First-principles data

Compound  Space group  Theory  Result
OsNpSi  #62  DFT (r2SCAN)  principal EFG component Vzz at the Os site 9.92 ×10²¹ V/m²; η of the EFG at Os 0.34; magnitude of the Os quadrupole coupling constant 206 MHz; highest NQR transition frequency for Os 105 MHz
Cu4PtPd  #63  DFT (r2SCAN)  principal EFG component Vzz at the Pt site 4.53 ×10²¹ V/m²; η of the EFG at Pt 0.17